First-principles data

- CuIr3 (Cmmm), +2.4% uniaxial strain along [100]: PBEsol cell volume per atom 13.7 A^3/atom
- MgZn4Se5 (I-4m2), -4.5% biaxial strain in the (001) plane: vdW-DF2 cell volume per atom 24.9 A^3/atom
- SrHN (I4mm): OFR2 cell volume per atom 14.1 A^3/atom
- Rh₂Sc₃Mg₃ (P-62m): LDA cell volume per atom 18.8 A^3/atom